Computed values

* polar orthorhombic Pca21 phase of Hf₀.₅Zr₀.₅O₂ with selenium on 6.25% of the anion sites, stress-free, one quasi-random Hf16Zr16O60Se4 cell, lowest unconstrained path found for polarization reversal in 32 formula units: r²SCAN+rVV10 (remark: not checked against measurements; the path passes a structure below both polar states) energy barrier for polarization reversal 11.0 meV per formula unit
* GaN (wurtzite), Zn content 16.7% and Si content 16.7% of cation sites, (0001) film at 0% biaxial strain, one quasi-random Ga32Zn8Si8N48 cell, uniform polarization reversal through the layered hexagonal structure: DFT (LDA) (remark: not checked against measurements) energy barrier for polarization reversal 557.5 meV per formula unit, relative energy of the reversed state (initial state = 0, dopants not redistributed) 1.8 meV per formula unit, half the switched polarization along c 139.7 μC/cm²
* AlN (wurtzite), Zn content 8.33% and Ti content 8.33% of cation sites, (0001) film at +2% biaxial strain, one quasi-random Al40Zn4Ti4N48 cell, lowest unconstrained path found for polarization reversal in 48 formula units: DFT-r2SCAN (remark: not checked against measurements) energy barrier for polarization reversal 70.3 meV per formula unit
* GaN (wurtzite), Zn content 16.7% and Hf content 16.7% of cation sites, (0001) film at +2% biaxial strain, one quasi-random Ga32Zn8Hf8N48 cell, uniform polarization reversal through the layered hexagonal structure: DFT-r2SCAN (remark: not checked against measurements) energy barrier for polarization reversal 288.8 meV per formula unit, relative energy of the reversed state (initial state = 0, dopants not redistributed) -3.0 meV per formula unit, half the switched polarization along c 113.8 μC/cm²
* w-BeO:Zn with Zn at 16.7% of cation sites, stress-free, one quasi-random Be40Zn8O48 cell, lowest unconstrained path found for polarization reversal in 48 formula units: DFT-PBEsol (remark: not checked against measurements) energy barrier for polarization reversal 56.9 meV per formula unit
* polar orthorhombic (Pca21) Hf0.5Zr0.5O2 with Sr on 6.25% of the cation sites and Nb on 12.5% of the cation sites, stress-free, one quasi-random Hf13Zr13Nb4Sr2O64 cell, uniform polarization reversal with oxygen crossing the cation planes, through Pbcm: DFT-PBEsol (remark: not checked against measurements) energy barrier for polarization reversal 123.1 meV per formula unit, relative energy of the reversed state (initial state = 0, dopants not redistributed) -0.1 meV per formula unit, half the switched polarization along c 71.8 μC/cm²
* polar o-HfO₂ co-doped with cation-site Y (6.25%) and anion-site H (3.12%), stress-free, one quasi-random Hf30Y2O62H2 cell, uniform polarization reversal with the polar and spacer layers swapping roles: HSE06 on r²SCAN+rVV10 geometries (remark: not checked against measurements; may be too low, as this method's own top may lie elsewhere; another path to the same state is lower) energy barrier for polarization reversal 57.5 meV per formula unit
* w-GaN:Gd with Gd at 33.3% of cation sites, (0001) film at -2% biaxial strain, one quasi-random Ga32Gd16N48 cell, uniform polarization reversal through the layered hexagonal structure: r²SCAN+rVV10 (remark: not checked against measurements) energy barrier for polarization reversal 412.3 meV per formula unit, relative energy of the reversed state (initial state = 0, dopants not redistributed) 3.3 meV per formula unit
* polar Pca2₁ phase of Hf₀.₅Zr₀.₅O₂ with 3.12 cat.% Sr and compensating vacancies on 1.56% of O sites, (111) film at +3% biaxial strain, one quasi-random Zr16Hf15SrO63 cell, lowest unconstrained path found for polarization reversal in 32 formula units: DFT-PBEsol (remark: not checked against measurements; the saddle is unconfirmed) energy barrier for polarization reversal 8.2 meV per formula unit
* Pca2₁ HfO₂ with Y on 3.12% and P on 3.12% of the cation sites, stress-free, one quasi-random Hf30YPO64 cell, lowest unconstrained path found for polarization reversal in 32 formula units: DFT (LDA) (remark: not checked against measurements; its saddle is one of uniform reversal) energy barrier for polarization reversal 13.4 meV per formula unit
* polar Pca2₁ phase of HfO₂ with 6.25 cat.% Y and compensating vacancies on 1.56% of O sites, (001) film at +1% biaxial strain, one quasi-random Hf30Y2O63 cell, lowest unconstrained path found for polarization reversal in 32 formula units: HSE06 on r²SCAN+rVV10 geometries (remark: not checked against measurements; the path passes a structure below both polar states) energy barrier for polarization reversal 16.8 meV per formula unit
* w-Zn₀.₆₇Mg₀.₃₃O:Be with Be at 4.17% of cation sites, stress-free, one quasi-random Zn30Mg16Be2O48 cell, uniform polarization reversal through the layered hexagonal structure: HSE06 on r²SCAN+rVV10 geometries (remark: not checked against measurements) energy barrier for polarization reversal 79.6 meV per formula unit
* polar Pca2₁ phase of Hf₀.₂₅Zr₀.₇₅O₂ with 3.12 cat.% Mg and compensating vacancies on 1.56% of O sites, stress-free, one quasi-random Zr24Hf7MgO63 cell, uniform polarization reversal with oxygen crossing the cation planes, through Pbcm: DFT-r2SCAN (remark: not checked against measurements) energy barrier for polarization reversal 143.5 meV per formula unit, relative energy of the reversed state (initial state = 0, dopants not redistributed) 0.2 meV per formula unit, half the switched polarization along c 67.2 μC/cm²
* AlN (wurtzite), Mg content 8.33% and Zr content 8.33% of cation sites, (0001) film at +2% biaxial strain, one quasi-random Al40Mg4Zr4N48 cell, uniform polarization reversal through the layered hexagonal structure: DFT (LDA) (remark: not checked against measurements) energy barrier for polarization reversal 161.2 meV per formula unit, relative energy of the reversed state (initial state = 0, dopants not redistributed) 0.4 meV per formula unit, half the switched polarization along c 111.9 μC/cm²
* polar Pca2₁ phase of Hf₀.₅Zr₀.₅O₂ with 3.12 cat.% Zn and compensating vacancies on 1.56% of O sites, (111) film at 0% biaxial strain, one quasi-random Zr16Hf15ZnO63 cell, uniform polarization reversal with the polar and spacer layers swapping roles: DFT-PBEsol (remark: not checked against measurements) energy barrier for polarization reversal 52.9 meV per formula unit, relative energy of the reversed state (initial state = 0, dopants not redistributed) 18.1 meV per formula unit, half the switched polarization along c 50.6 μC/cm²
* polar orthorhombic (Pca21) HfO2 with N on 3.12% of the anion sites and compensating vacancies on 1.56% of the O sites, (111) film at 0% biaxial strain, Hf32O61N2 cell, lowest unconstrained path found for polarization reversal in 32 formula units: DFT-PBEsol (remark: not checked against measurements) energy barrier for polarization reversal 52.4 meV per formula unit
* AlN (wurtzite), Ca content 16.7% and Si content 16.7% of cation sites, (0001) film at -3% biaxial strain, one quasi-random Al32Ca8Si8N48 cell, uniform polarization reversal through the layered hexagonal structure: DFT-PBEsol (remark: not checked against measurements) energy barrier for polarization reversal 574.9 meV per formula unit, relative energy of the reversed state (initial state = 0, dopants not redistributed) -10.1 meV per formula unit, half the switched polarization along c 141.1 μC/cm²
* Pca2₁ ZrO₂ with Sc on 9.38% and V on 9.38% of the cation sites, stress-free, one quasi-random Zr26Sc3V3O64 cell, uniform polarization reversal with oxygen crossing the cation planes, through Pbcm: DFT-r2SCAN (remark: not checked against measurements) energy barrier for polarization reversal 122.2 meV per formula unit, relative energy of the reversed state (initial state = 0, dopants not redistributed) -0.9 meV per formula unit, half the switched polarization along c 79.1 μC/cm²
* polar orthorhombic (Pca21) ZrO2 with uncompensated vacancies on 1.56% of the O sites, (001) film at -2% biaxial strain, Zr32O63 cell, uniform polarization reversal with the polar and spacer layers swapping roles: DFT-r2SCAN (remark: not checked against measurements) energy barrier for polarization reversal 42.4 meV per formula unit, relative energy of the reversed state (initial state = 0, dopants not redistributed) 5.9 meV per formula unit, half the switched polarization along c 59.4 μC/cm²
* polar orthorhombic (Pca21) ZrO2 with In on 6.25% of the cation sites and compensating vacancies on 1.56% of the O sites, (111) film at 0% biaxial strain, one quasi-random Zr30In2O63 cell, uniform polarization reversal with oxygen crossing the cation planes, through Pbcm: HSE06 on r²SCAN+rVV10 geometries (remark: not checked against measurements) energy barrier for polarization reversal 176.6 meV per formula unit
* GaN (wurtzite), Li content 8.33% and Si content 16.7% of cation sites, stress-free, one quasi-random Ga36Si8Li4N48 cell, lowest unconstrained path found for polarization reversal in 48 formula units: HSE06 on r²SCAN+rVV10 geometries (remark: not checked against measurements) energy barrier for polarization reversal 116.0 meV per formula unit
* polar orthorhombic (Pca21) ZrO2 with Ce on 12.5% of the cation sites, (111) film at -2% biaxial strain, one quasi-random Zr28Ce4O64 cell, lowest unconstrained path found for polarization reversal in 32 formula units: DFT (LDA) (remark: not checked against measurements) energy barrier for polarization reversal 2.4 meV per formula unit
* wurtzite AlN with Zn on 16.7% of the cation sites and Zr on 16.7% of the cation sites, (0001) film at 0% biaxial strain, one quasi-random Al32Zn8Zr8N48 cell, uniform polarization reversal through the layered hexagonal structure: DFT (LDA) (remark: not checked against measurements) energy barrier for polarization reversal 283.7 meV per formula unit, relative energy of the reversed state (initial state = 0, dopants not redistributed) -8.4 meV per formula unit, half the switched polarization along c 119.2 μC/cm²
* polar o-Hf₀.₅Zr₀.₅O₂ co-doped with cation-site La (3.12%) and anion-site F (1.56%), stress-free, one quasi-random Zr16Hf15LaO63F cell, uniform polarization reversal with the polar and spacer layers swapping roles: DFT-r2SCAN (remark: not checked against measurements; another path to the same state is lower) energy barrier for polarization reversal 64.0 meV per formula unit
* Al₀.₆₇Sc₀.₃₃N (wurtzite), Zn content 2.08% and Si content 2.08% of cation sites, stress-free, one quasi-random Al30Sc16SiZnN48 cell, lowest unconstrained path found for polarization reversal in 48 formula units: DFT (LDA) (remark: not checked against measurements) energy barrier for polarization reversal 58.3 meV per formula unit
* polar o-ZrO₂ co-doped with cation-site V (3.12%) and anion-site N (1.56%), stress-free, one quasi-random Zr31VO63N cell, uniform polarization reversal through the tetragonal structure: r²SCAN+rVV10 (remark: not checked against measurements) energy barrier for polarization reversal 39.2 meV per formula unit, relative energy of the reversed state (initial state = 0, dopants not redistributed) 3.5 meV per formula unit, half the switched polarization along c 50.9 μC/cm²
* polar orthorhombic (Pca21) ZrO2 with Al on 6.25% of the cation sites and compensating vacancies on 1.56% of the O sites, with the dopants filling adjacent cation planes in turn, normal to the polar phase's c axis, stress-free, Zr30Al2O63 cell, uniform polarization reversal with oxygen crossing the cation planes, through Pbcm: DFT-r2SCAN (remark: not checked against measurements) energy barrier for polarization reversal 116.6 meV per formula unit, relative energy of the reversed state (initial state = 0, dopants not redistributed) -0.1 meV per formula unit, half the switched polarization along c 71.5 μC/cm²
* AlN (wurtzite), Zn content 8.33% and Zr content 8.33% of cation sites, (0001) film at -2% biaxial strain, one quasi-random Al40Zn4Zr4N48 cell, lowest unconstrained path found for polarization reversal in 48 formula units: HSE06 on r²SCAN+rVV10 geometries (remark: not checked against measurements) energy barrier for polarization reversal 88.5 meV per formula unit
* Pca2₁ HfO₂ with Al on 6.25% and Nb on 6.25% of the cation sites, (001) film at -2% biaxial strain, one quasi-random Hf28Al2Nb2O64 cell, uniform polarization reversal through the tetragonal structure: DFT-r2SCAN (remark: not checked against measurements; the tetragonal structure is distorted) energy barrier for polarization reversal 73.0 meV per formula unit, relative energy of the reversed state (initial state = 0, dopants not redistributed) 3.2 meV per formula unit, half the switched polarization along c 55.2 μC/cm²
* GaN (wurtzite), Be content 8.33% and Zr content 8.33% of cation sites, stress-free, one quasi-random Ga40Be4Zr4N48 cell, lowest unconstrained path found for polarization reversal in 48 formula units: DFT-r2SCAN (remark: not checked against measurements) energy barrier for polarization reversal 97.6 meV per formula unit
* wurtzite AlN with P on 2.08% of the anion sites, stress-free, Al48PN47 cell, lowest unconstrained path found for polarization reversal in 48 formula units: r²SCAN+rVV10 (remark: not checked against measurements) energy barrier for polarization reversal 89.3 meV per formula unit
* GaN (wurtzite), Mg content 12.5% and Ge content 12.5% of cation sites, stress-free, one quasi-random Ga36Mg6Ge6N48 cell, lowest unconstrained path found for polarization reversal in 48 formula units: HSE06 on r²SCAN+rVV10 geometries (remark: not checked against measurements) energy barrier for polarization reversal 96.1 meV per formula unit